Calculated properties

Formula & Functional & Remark & Result \\
\hline
a-Si-Ca-O-N (cation ratio Si:Ca = 84:16, N/(N+O) = 0.18) & r²SCAN+rVV10 & a learned potential made the glass & ⟨Z*⟩ of Ca 2.35 e; ⟨Z*⟩ of N -2.06 e; ⟨Z*⟩ of O -1.74 e; ⟨Z*⟩ of Si 3.17 e \\
a-Hf-Zr-O (cation ratio Hf:Zr = 56:44) & r²SCAN+rVV10 & a learned potential made the glass & ⟨Z*⟩ of Hf 5.04 e; ⟨Z*⟩ of O -2.54 e; ⟨Z*⟩ of Zr 5.14 e \\
amorphous Al54La46 oxide & r²SCAN+rVV10 & a learned potential made the glass & ⟨Z*⟩ of Al 2.66 e; ⟨Z*⟩ of La 3.99 e; ⟨Z*⟩ of O -2.18 e \\
amorphous Al52Si48 oxide & r²SCAN+rVV10 & a learned potential made the glass & ⟨Z*⟩ of Al 2.71 e; ⟨Z*⟩ of O -1.69 e; ⟨Z*⟩ of Si 3.19 e \\
a-Zn$_{0.65}$Ga$_{0.35}$O$_x$ & r²SCAN+rVV10 & a learned potential made the glass & ⟨Z*⟩ of Ga 2.84 e; ⟨Z*⟩ of O -2.01 e; ⟨Z*⟩ of Zn 2.09 e \\
amorphous Sb50Se25Te25 & r²SCAN+rVV10 & a learned potential made the glass & ⟨Z*⟩ of Sb 2.44 e; ⟨Z*⟩ of Se -2.67 e; ⟨Z*⟩ of Te -2.22 e \\
a-Hf$_{0.51}$Sr$_{0.3}$Zr$_{0.19}$O$_x$ & r²SCAN+rVV10 & a learned potential made the glass & ⟨Z*⟩ of Hf 4.67 e; ⟨Z*⟩ of O -2.40 e; ⟨Z*⟩ of Sr 2.58 e; ⟨Z*⟩ of Zr 4.84 e \\
a-Al$_{0.71}$Nb$_{0.29}$O$_x$ & r²SCAN+rVV10 & a learned potential made the glass & ⟨Z*⟩ of Al 3.00 e; ⟨Z*⟩ of Nb 5.26 e; ⟨Z*⟩ of O -2.05 e \\
a-Al$_{0.68}$Hf$_{0.32}$O$_x$ & r²SCAN+rVV10 & a learned potential made the glass & ⟨Z*⟩ of Al 2.89 e; ⟨Z*⟩ of Hf 4.64 e; ⟨Z*⟩ of O -2.08 e \\
a-Ga-In-O (cation ratio Ga:In = 68:32) & r²SCAN+rVV10 & a learned potential made the glass & ⟨Z*⟩ of Ga 2.95 e; ⟨Z*⟩ of In 3.26 e; ⟨Z*⟩ of O -2.04 e \\
a-Ge–Sb–Se (5 at.% Ge, 32 at.% Sb and 63 at.% Se) & r²SCAN+rVV10 & a learned potential made the glass & ⟨Z*⟩ of Ge 2.52 e; ⟨Z*⟩ of Sb 3.24 e; ⟨Z*⟩ of Se -1.85 e \\
a-In$_{0.4}$Sn$_{0.29}$Ge$_{0.19}$Zn$_{0.12}$O$_x$ & r²SCAN+rVV10 & a learned potential made the glass & ⟨Z*⟩ of Ge 3.43 e; ⟨Z*⟩ of In 3.33 e; ⟨Z*⟩ of O -2.03 e; ⟨Z*⟩ of Sn 4.04 e; ⟨Z*⟩ of Zn 2.22 e \\